1. monoclinic Al6N5Sb in No. 8: MACE-MPA-0 (machine-learned potential) average volume per atom 13.7 Å^3/atom
2. tetragonal Al2Ru4NbTi in No. 123, ε_biax = +1% in the (001) plane: r²SCAN computed VBM–CBM gap 0.00 eV
3. BaTiO3 in Amm2, +1% biaxial strain in the (001) plane: GGA-PBE strain energy Es 2.243 meV per atom, mean in-plane stress σ∥ (positive = tensile) 2.864 GPa
4. hexagonal TiS in No. 194, uniaxial strain ε = +0.5% along [0001]: MS2 electronic DOS in a window of about ±0.2 eV centered on the Fermi energy 0.537 states/eV per atom, mean Fermi speed 2.725 10⁵ m/s
5. orthorhombic Ga2EuTe4 in No. 66: PBE+U lattice constant a 6.812 Å, unit cell dimension b 11.76 Å, unit cell dimension c 11.83 Å
6. orthorhombic SnHfSe4 in No. 74: PET-OMAD-S (machine-learned potential) softest optical mode frequency at q = 0 (negative if unstable) 30.85 cm^-1
7. Mn3Fe3Sn2 in P-6m2: AM05 electronic DOS in a window of about ±0.2 eV centered on the Fermi energy 0.964 states/eV per atom, spin polarization near the Fermi level 2.49 %, highest spin moment of any atom 2.077 μ_B
8. cubic Cd3Ge in No. 225: RPBE average volume per atom 23.5 Å^3/atom
9. rhombohedral NiTiSi4 in No. 166: PET-OMat-S (machine-learned potential) G_Hill 63.89 GPa, E_Hill 163.1 GPa, C11 188.5 GPa, C12 94.90 GPa, C13 72.78 GPa, C33 236.2 GPa
10. orthorhombic ordered Ba0.5Sr0.5TaO3 in No. 38, uniaxial strain ε = +1.6% along [100]: GGA-PBE average volume per atom 13.7 Å^3/atom
11. rhombohedral Bi2S3 in No. 166: GGA-PBEsol computed Eg (direct) 0.457 eV; vs lab value: Bi2S3 (Pnma): smallest direct gap = 1.7 eV (electrodeposited film)
12. orthorhombic Ti2ZrBa3O9 in No. 65, uniaxial strain ε = +3% along [100]: GGA-PBE average volume per atom 13.9 Å^3/atom